Compound & Space group & Functional & Plasma frequency ω$_{p}$ [eV] & Root-mean-square Fermi velocity [×10⁵ m/s] & λ × ρ$_{0}$ [×10⁻¹⁶ Ω m²] & Lowest free-carrier plasma energy [eV] & Drude plasma energy (maximum over directions) [eV] & ρλ along the most favorable axis [×10⁻¹⁶ Ω m²] \\
\hline
FeBaP & No. 129 & r2SCAN+rVV10 & 1.70 & 2.19 & 41.5 & 1.27 & 1.87 & 35.0 \\
Y$_{10}$Si$_{6}$B & No. 162 & r²SCAN & 1.41 & 1.97 & 54.6 & 1.19 & 1.78 & 35.7 \\
SnZrMg$_{14}$ & No. 187 & r²SCAN & 3.81 & 5.51 & 20.9 & 2.69 & 4.27 & 17.7 \\
AlGaPtSc & No. 36 & r²SCAN & 4.02 & 5.59 & 18.0 & 3.12 & 4.94 & 12.1 \\